DFT results

monoclinic As₂Se₃ in C2/m, lithium interstitial by r2SCAN+rVV10 (remark: this charge state isn't settled) -> Bader charge of the Li atom in charge state -1 0.89 e